Computed values

Formula	Case	Functional	Remark	NQCC C_Q for Ga-71 [MHz]	Asymmetry parameter η of the electric field gradient tensor
InGaZnO4 (amorphous, low density, 4.75 g/cm³)	Ga atom (bonded to 4 O at 1.81 to 1.89 Å), sample 6, generated by quenching, no defect introduced	r2SCAN meta-GGA	such values missed their lab check; a learned potential made the glass	-18.0	0.16